{"compound": "rock-salt MgO", "system": "Sn incorporated on the Mg sublattice, neutral, 1e20 defects/cm³", "method": "HSE06 (partly with r²SCAN force constants) + T-matrix and Boltzmann transport", "remark": "the same calculation in r2SCAN missed its lab check", "lattice thermal conductivity at 300 K with defect scattering from the mass difference only [W/m·K]": 44.3, "lattice thermal conductivity at 300 K with defect scattering from force-constant changes only [W/m·K]": 40.9}
{"compound": "diamond-cubic Ge", "system": "substitutional Mg atom, charge -2, no free-carrier scattering", "method": "r²SCAN + T-matrix and Boltzmann transport", "remark": "this method missed its lab check on dopants that give free carriers", "κ_ph (T = 300 K, n_def = 1 × 10¹⁷ cm⁻³) [W/m·K]": 60.3, "phononic thermal conductivity at 300 K with 1 × 10¹⁸ defects per cubic centimeter [W/m·K]": 59.5, "lattice thermal conductivity κ_l (300 K, 1e19 defects/cm³) [W/m·K]": 53.7, "lattice thermal conductivity κ_L (300 K, 1e20 defects/cm³) [W/m·K]": 35.7, "κ_L at 300 K with 1 × 10²¹ defects/cm³ [W/m·K]": 14.8}
{"compound": "α-Ga2O3", "system": "F incorporated on the O sublattice, charge +1, no free-carrier scattering, averaged over directions", "method": "r²SCAN + T-matrix and Boltzmann transport", "remark": "this method missed its lab check on dopants that give free carriers; the defect's scattering is probably a little low", "κ_ph (T = 300 K, n_def = 1 × 10¹⁷ cm⁻³) [W/m·K]": 16.3, "phononic thermal conductivity at 300 K with 1 × 10¹⁸ defects per cubic centimeter [W/m·K]": 16.3, "lattice thermal conductivity κ_l (300 K, 1e19 defects/cm³) [W/m·K]": 16.3, "lattice thermal conductivity κ_L (300 K, 1e20 defects/cm³) [W/m·K]": 15.8, "κ_L at 300 K with 1 × 10²¹ defects/cm³ [W/m·K]": 13.0}
{"compound": "wurtzite GaN", "system": "F incorporated on the N sublattice, neutral, F relaxed off the site, like an interstitial beside a vacancy, 1e20 defects/cm³, averaged over directions", "method": "PBEsol (partly with r²SCAN force constants) + T-matrix and Boltzmann transport", "remark": "the same calculation in r2SCAN missed its lab check", "lattice thermal conductivity at 300 K with defect scattering from the mass difference only [W/m·K]": 224, "lattice thermal conductivity at 300 K with defect scattering from force-constant changes only [W/m·K]": 76.2}
{"compound": "4H-SiC", "space_group": "P63mc", "system": "V on Si's site, 4H polytype, quasi-cubic (k) Si site, charge -1, 2 unpaired electrons, no free-carrier scattering, 1e20 defects/cm³, averaged over directions", "method": "PBEsol (partly with r²SCAN force constants) + T-matrix and Boltzmann transport", "remark": "the same calculation in r2SCAN missed its lab check on dopants that give free carriers; the defect's scattering is probably a little low; leaves out scattering by the defect's spin or reorientation; from a small supercell, whose images affect the defect strongly; sensitive to a small gap between the defect's levels", "κ_L (300 K, boundary MFP 20 nm) [W/m·K]": 25.2, "κ_L (300 K, boundary MFP 100 nm) [W/m·K]": 54.0, "κ_L (300 K, boundary MFP 1000 nm) [W/m·K]": 97.2}
{"compound": "bixbyite In2O3", "space_group": "No. 206", "system": "vanadium incorporated on the In sublattice, C2-symmetric In site, charge +2, no free-carrier scattering, 1e20 defects/cm³", "method": "HSE06 (partly with r²SCAN force constants) + T-matrix and Boltzmann transport", "remark": "the same calculation in r2SCAN missed its lab check on dopants that give free carriers", "lattice thermal conductivity at 300 K with defect scattering from the mass difference only [W/m·K]": 12.4}
{"compound": "monoclinic HfO2", "space_group": "P21/c", "system": "vacancy on O's site, threefold O site, neutral, 1e20 defects/cm³, axes a < b < c", "method": "HSE06 (partly with r²SCAN force constants) + T-matrix and Boltzmann transport", "remark": "the same calculation in r2SCAN missed its lab check; the host's anharmonic force constants fit less well than usual; a lower structure may have been missed; this charge state may not be the stable one", "lattice thermal conductivity along the a axis at 300 K [W/m·K]": 12.0, "lattice contribution to the thermal conductivity along [010] at 300 K [W/m·K]": 12.4, "lattice contribution to the thermal conductivity normal to both the a and b axes at 300 K [W/m·K]": 10.2}
{"compound": "zinc-blende ZnSe", "space_group": "No. 216", "system": "Be incorporated on the Zn sublattice, neutral", "method": "HSE06 (partly with r²SCAN force constants) + T-matrix and Boltzmann transport", "remark": "the same calculation in r2SCAN missed its lab check; a lower structure may have been missed; this charge state may not be the stable one", "κ_ph (T = 300 K, n_def = 1 × 10¹⁷ cm⁻³) [W/m·K]": 17.5, "phononic thermal conductivity at 300 K with 1 × 10¹⁸ defects per cubic centimeter [W/m·K]": 17.5, "lattice thermal conductivity κ_l (300 K, 1e19 defects/cm³) [W/m·K]": 17.1, "lattice thermal conductivity κ_L (300 K, 1e20 defects/cm³) [W/m·K]": 14.9, "κ_L at 300 K with 1 × 10²¹ defects/cm³ [W/m·K]": 9.03}
{"compound": "zinc-blende GeSi", "space_group": "F-43m", "system": "Be on Ge's site, ordered model, charge -2, no free-carrier scattering, 1e20 defects/cm³", "method": "HSE06 (partly with r²SCAN force constants) + T-matrix and Boltzmann transport", "remark": "the same calculation in r2SCAN missed its lab check on dopants that give free carriers; from a small supercell, whose images affect the defect strongly; the real, disordered material conducts heat much less well", "lattice thermal conductivity at 300 K with defect scattering from the mass difference only [W/m·K]": 86.2, "lattice thermal conductivity at 300 K with defect scattering from force-constant changes only [W/m·K]": 109}
{"compound": "wurtzite ZnO", "space_group": "P63mc", "system": "interstitial Li, charge +1, no free-carrier scattering, 1e20 defects/cm³", "method": "r²SCAN + T-matrix and Boltzmann transport", "remark": "this method missed its lab check on dopants that give free carriers; the defect's scattering is probably a little low", "κ_L (⊥ c, 300 K) [W/m·K]": 35.2, "lattice thermal conductivity along the c axis at 300 K [W/m·K]": 39.7}
{"compound": "C", "space_group": "Fd-3m", "system": "interstitial H, neutral, 1 unpaired electron, 1e20 defects/cm³", "method": "r²SCAN + T-matrix and Boltzmann transport", "remark": "this method missed its lab check; leaves out scattering by the defect's spin or reorientation", "lattice thermal conductivity at 300 K with defect scattering from force-constant changes only (defect mass neglected) [W/m·K]": 1250}
{"compound": "diamond cubic Si", "space_group": "No. 227", "system": "As in an interstitial position, charge +1, no free-carrier scattering", "method": "PBEsol (partly with r²SCAN force constants) + T-matrix and Boltzmann transport", "remark": "the same calculation in r2SCAN missed its lab check on dopants that give free carriers; rough, as it's largely extrapolated to long waves; from a small supercell, whose images affect the defect strongly", "κ_L at 300 K with 1 × 10²¹ defects/cm³ [W/m·K]": 19.0}
{"compound": "zinc-blende InP", "space_group": "F-43m", "system": "Se on P's site, charge +1, no free-carrier scattering, 1e20 defects/cm³", "method": "PBEsol (partly with r²SCAN force constants) + T-matrix and Boltzmann transport", "remark": "the same calculation in r2SCAN missed its lab check on dopants that give free carriers; the defect's scattering is probably a little low", "lattice thermal conductivity at 300 K with defect scattering from force-constant changes only [W/m·K]": 34.6}
{"compound": "zinc-blende AlP", "space_group": "No. 216", "system": "H incorporated on the P sublattice, neutral, H relaxed off the site, like an interstitial beside a vacancy", "method": "PBEsol (partly with r²SCAN force constants) + T-matrix and Boltzmann transport", "remark": "the same calculation in r2SCAN missed its lab check", "κ_ph (T = 300 K, n_def = 1 × 10¹⁷ cm⁻³) [W/m·K]": 82.3, "phononic thermal conductivity at 300 K with 1 × 10¹⁸ defects per cubic centimeter [W/m·K]": 79.3, "lattice thermal conductivity κ_l (300 K, 1e19 defects/cm³) [W/m·K]": 63.4, "lattice thermal conductivity κ_L (300 K, 1e20 defects/cm³) [W/m·K]": 31.6, "κ_L at 300 K with 1 × 10²¹ defects/cm³ [W/m·K]": 10.6}
{"compound": "argutite (GeO2)", "system": "Hf incorporated on the Ge sublattice, neutral, 1e20 defects/cm³, averaged over directions", "method": "HSE06 (partly with r²SCAN force constants) + T-matrix and Boltzmann transport", "remark": "the same calculation in r2SCAN missed its lab check", "κ_L (300 K, boundary MFP 20 nm) [W/m·K]": 13.1, "κ_L (300 K, boundary MFP 100 nm) [W/m·K]": 21.2, "κ_L (300 K, boundary MFP 1000 nm) [W/m·K]": 30.0}
{"compound": "alpha-Al2O3", "space_group": "R-3c", "system": "As on O's site, charge -1, no free-carrier scattering, 1e20 defects/cm³, averaged over directions", "method": "r²SCAN + T-matrix and Boltzmann transport", "remark": "this method missed its lab check on dopants that give free carriers; the defect's scattering is probably a little low", "κ_L (300 K, boundary MFP 20 nm) [W/m·K]": 9.69, "κ_L (300 K, boundary MFP 100 nm) [W/m·K]": 14.3, "κ_L (300 K, boundary MFP 1000 nm) [W/m·K]": 20.4}
{"compound": "β-Si3N4", "space_group": "P63/m", "system": "Li on Si's site, charge -3, no free-carrier scattering, 1e20 defects/cm³, averaged over directions", "method": "HSE06 (partly with r²SCAN force constants) + T-matrix and Boltzmann transport", "remark": "the same calculation in r2SCAN missed its lab check on dopants that give free carriers; the defect's scattering is probably a little low; this method makes the pure crystal's conductivity far too high", "lattice thermal conductivity at 300 K with defect scattering from force-constant changes only [W/m·K]": 89.6}
{"compound": "w-AlN", "system": "Cr incorporated on the Al sublattice, charge +1, 2 unpaired electrons, no free-carrier scattering, 1e20 defects/cm³, averaged over directions", "method": "HSE06 (partly with r²SCAN force constants) + T-matrix and Boltzmann transport", "remark": "the same calculation in r2SCAN missed its lab check on dopants that give free carriers; the defect's scattering is probably a little low; leaves out scattering by the defect's spin or reorientation", "lattice thermal conductivity at 300 K with defect scattering from force-constant changes only [W/m·K]": 293}
{"compound": "tetragonal rutile SnO2", "system": "Sb incorporated on the Sn sublattice, charge +1, no free-carrier scattering, 1e20 defects/cm³, averaged over directions", "method": "HSE06 (partly with r²SCAN force constants) + T-matrix and Boltzmann transport", "remark": "the same calculation in r2SCAN missed its lab check on dopants that give free carriers; the defect's scattering is probably a little low", "lattice thermal conductivity at 300 K with defect scattering from force-constant changes only [W/m·K]": 45.6}
{"compound": "ZnInGaO4", "space_group": "R3m", "system": "Co on In's site, ordered model, neutral, averaged over directions", "method": "PBEsol (partly with r²SCAN force constants) + T-matrix and Boltzmann transport", "remark": "the same calculation in r2SCAN missed its lab check; the real, disordered material conducts heat much less well", "κ_ph (T = 300 K, n_def = 1 × 10¹⁷ cm⁻³) [W/m·K]": 23.2, "phononic thermal conductivity at 300 K with 1 × 10¹⁸ defects per cubic centimeter [W/m·K]": 23.2, "lattice thermal conductivity κ_l (300 K, 1e19 defects/cm³) [W/m·K]": 23.0, "lattice thermal conductivity κ_L (300 K, 1e20 defects/cm³) [W/m·K]": 21.5, "κ_L at 300 K with 1 × 10²¹ defects/cm³ [W/m·K]": 15.4}
{"compound": "cubic aluminum antimonide (AlSb)", "space_group": "No. 216", "system": "Be incorporated on the Al sublattice, charge -1, no free-carrier scattering, 1e20 defects/cm³", "method": "r²SCAN + T-matrix and Boltzmann transport", "remark": "this method missed its lab check on dopants that give free carriers", "lattice thermal conductivity at 300 K with defect scattering from the mass difference only [W/m·K]": 58.5}
{"compound": "cubic BAs", "space_group": "F-43m", "system": "Y on B's site, neutral, Y relaxed off the site, like an interstitial beside a vacancy", "method": "PBEsol (partly with r²SCAN force constants) + T-matrix and Boltzmann transport", "remark": "the same calculation in r2SCAN missed its lab check; from a small supercell, whose images affect the defect strongly", "κ_ph (T = 300 K, n_def = 1 × 10¹⁷ cm⁻³) [W/m·K]": 1220, "phononic thermal conductivity at 300 K with 1 × 10¹⁸ defects per cubic centimeter [W/m·K]": 959, "lattice thermal conductivity κ_l (300 K, 1e19 defects/cm³) [W/m·K]": 360, "lattice thermal conductivity κ_L (300 K, 1e20 defects/cm³) [W/m·K]": 92.8}
{"compound": "c-BP", "system": "In incorporated on the B sublattice, neutral", "method": "r²SCAN + T-matrix and Boltzmann transport", "remark": "this method missed its lab check; rough, as it's largely extrapolated to long waves", "κ_L at 300 K with 1 × 10²¹ defects/cm³ [W/m·K]": 38.0}
{"compound": "c-BN", "system": "Mg in an interstitial position, charge +2, no free-carrier scattering, 1e20 defects/cm³", "method": "HSE06 (partly with r²SCAN force constants) + T-matrix and Boltzmann transport", "remark": "the same calculation in r2SCAN missed its lab check on dopants that give free carriers; the defect's scattering is probably a little low; from a small supercell, whose images affect the defect strongly", "lattice thermal conductivity at 300 K with defect scattering from force-constant changes only (defect mass neglected) [W/m·K]": 367}